Simulation summary

Ti5Ga (Cmmm) by DFT-LDA => density of electronic states g(E) within roughly 0.2 eV on either side of the Fermi level 1.318 states/eV per atom
CdTiSeO6 (P-31c), on the lattice of CdTiTeO6 by DD-RSH-CAM => calculated minimum direct band gap 4.488 eV